| Crystal | Case | Theory | Remark | Arrhenius desorption activation energy of the intact molecule at 250 °C [eV] | log10 of the rate constant for non-dissociative desorption in s⁻¹ at 150 °C | log10 of the rate constant for non-dissociative desorption in s⁻¹ at 250 °C | log10 of the rate constant for non-dissociative desorption in s⁻¹ at 350 °C | log10 of the rate constant for non-dissociative desorption in s⁻¹ at 450 °C |
|---|---|---|---|---|---|---|---|---|
| methylated a-SiO$_{2}$ slab modeling SiOCH, bearing 2.8 Si-CH$_{3}$ groups and 1.4 OH groups per nm² | dichlorodimethylsilane adsorbed, cell footprint 1.45 nm² | transition-state theory on HSE06-D3(BJ)//r²SCAN+rVV10 | not checked against measurements; one patch of a glass that a learned potential made; the slab may have a lower form | 0.60 | 9.2 | 10.6 | 11.5 | 12.1 |